compound & symmetry & system & theory & remark & result \\
\hline
tetragonal NiPt$_2$Zn & P4/mmm, tetragonal & - & r2SCAN+SOC & doubtful: the cells may be in different spin or electronic states, so their differences needn't come from the stated change & DOS within ~0.4 eV of E$_F$ 0.886 states/eV per atom \\
orthorhombic VWO$_4$ & Pmn2$_1$, orthorhombic & superlattice period 2 + 2 & PBEsol & doubtful & ΔH$_f$ -2.10 eV atom⁻¹ \\
Co2PtPdSi2 & P-4m2 & - & PBEsol & - & a-axis lattice constant 3.849 Å; length of lattice vector c 5.449 Å; ρ$_{calc}$ 9.780 g/cm3; average nearest-neighbour interatomic distance 2.358 Å; mean Si–neighbor distance (8 nearest neighbors) 2.358 Å \\
WSTe & - & freestanding sheet, double layer, interlayer rotation 180°, S at the W top site & rev-vdW-DF2 & doubtful & EA 3.27 eV \\
tetragonal HfMn$_2$AsP & P4/mmm, tetragonal & superlattice period 1 + 1 & PET-OMat-S (machine-learned potential) & - & bulk modulus B 185 GPa \\
tetragonal Ni$_2$Pd$_2$GeSi & P4mm, tetragonal & superlattice period 1 + 1 & PBEsol & - & V/N 14.1 A^3/atom \\
tetragonal Ti$_2$Si & P4/nmm, tetragonal & - & PET-MAD-S 1.6 (machine-learned potential) & - & stiffness matrix element C44 60.98 GPa; Poisson's ratio (Voigt–Reuss–Hill average) 0.303 \\
HfTiIr & Imma & - & r2SCAN & - & ΔH$_f$ -0.86 eV atom⁻¹ \\
tetragonal BaPtInGe$_2$ & I4mm, tetragonal & - & r2SCAN & - & DOS within ~0.4 eV of E$_F$ 0.335 states/eV per atom \\
hexagonal Hf$_2$Zr$_2$C$_2$SeS & P$\bar{6}$m2, hexagonal & superlattice period 1 + 1 & HSE06 & - & calculated band-gap energy 0.00 eV \\
monoclinic Ba$_2$CPNIBr & Pm, monoclinic & superlattice period 2 + 2 & PBEsol & - & V/N 31.2 A^3/atom \\
monoclinic SnPbO$_2$ & Pm, monoclinic & superlattice period 3 + 3 & r2SCAN+rVV10 & - & ρ$_{calc}$ 7.964 g/cm3; average nearest-neighbour interatomic distance 2.172 Å; a-axis lattice constant 3.652 Å; b-axis lattice constant 3.424 Å; length of lattice vector c 17.91 Å; lattice angle β of the conventional cell 90.41 deg \\